First-principles data

monoclinic HfO₂ in No. 14, Y dopant on a Hf site, charge +1, spin 1, about C1 symmetry, nucleus: Hf with 7 O at 2.04 to 2.22 Å, 2.14 Å from the atom with the most spin | r²SCAN on HSE06 geometries (remark: a lower, rearranged state exists) | net spin on the atom (in its Voronoi cell): -0.015 electrons